Na2Nb2(P2O7)3 (P6_3/m) by DFT-r2SCAN → conduction-band effective mass parallel to the ab plane 2.1 mₑ, me* along c 3.2 mₑ